Q: What does LDA give for MgScAgNi (F-43m, #216) (at the lattice parameters of MgScPdNi)?
A: The net spin moment is 0.0 Bohr magnetons per atom.

Q: What does HSE06 give for Te (Pm-3m, #221) (at a pressure of 1.5 GPa)?
A: The calculated band gap Eg is 0.0 eV.
As measured, Te (trigonal) at ambient pressure has a band gap of 0.33 eV (300 K, direct).

Q: What does PBEsol give for Cu3TaS2Te2 (Cmm2, #35)?
A: The reciprocal of the direction-averaged inverse hole effective mass is 0.415 m₀.

Q: What does PBEsol give for SrAg2Y (Fm-3m, #225)?
A: The ρ(300 K) is 18 μΩ cm.